Computed values

With r²SCAN, we obtain for the La-Pt-Al compound La2PtAl3 (space group R-3m) a mean density of states in a window of roughly ±0.4 eV centred on E_F of 0.536 states/eV per atom.
With GGA-PBEsol, we obtain for a (110)-oriented slab of Rh-Ni-Cu-Ga compound RhNiCuGa (approx. thickness 8 Å, Mn instead of the outermost Cu) an electron work function of 4.81 eV.
With r²SCAN, we obtain for Au-site Mg (Mg(Au)) in K5AuO2Te (space group P4/mmm) (1 of 4 replaced) a unit-cell parameter a of 5.394 angstrom, a cell length c of 9.273 angstrom, an average bond length at the dopant site (2 nearest neighbors) of 1.850 angstrom and a lattice volume change on a per-atom basis of 0.905 %.
Calculations on ordered ZnS0.2Te0.8(100) (space group Imm2) (thickness t = 6.3 Å) with HSE yield an E_surf of 0.30 J m⁻².
With GGA-PBEsol, we obtain for HgAuCu4Sb2S8 (space group Amm2) a cell volume per atom of 20.9 Å³/atom.
Calculations on ordered Mg0.8Zn0.2S0.2Te0.6Se0.2 (space group P1) with SevenNet-l3i5 (machine-learned potential) yield a speed of sound (shear waves, polycrystal) of 2.070 km/s and a θ_D^el of 223.1 K.
Calculations on the (11-20) surface plane of Cs5AuAs2 (cesium gold arsenide) (space group R-3m) (thickness t = 12.3 Å) with r²SCAN yield an ionization potential of 1.79 eV.
With SevenNet-0 (machine-learned potential), we obtain for a neutral C vacancy (site 7 of 7) in Hf3TaNb3C7 (space group Cm) (42-atom cell, from the pure elements) a defect formation enthalpy ΔH_f of 0.47 eV.
Calculations on the (001) surface of HfPo (space group Fm-3m) (5.9 Å film) with r²SCAN yield an average distance from each atom to its closest neighbor of 2.983 angstrom, a slab thickness between the outermost nuclei of 4.279 angstrom and a shortest interatomic contact of 2.983 angstrom.
Calculations on stannite-type Cu2CdSnTe4 with HSE yield a calculated gap between the highest occupied and lowest unoccupied levels of 0.691 eV.
Calculations on the Sr-Ag compound Sr4Ag (space group Fdd2) with GAM yield a mean density of states in a window of roughly ±0.2 eV centred on E_F of 1.039 states/eV per atom.
Calculations on O-site F (F(O)) in LaTiO3 (lanthanum titanium oxide) (space group R-3c) (1 of 18 replaced) with HSE yield a substitutional energy of 1.19 eV.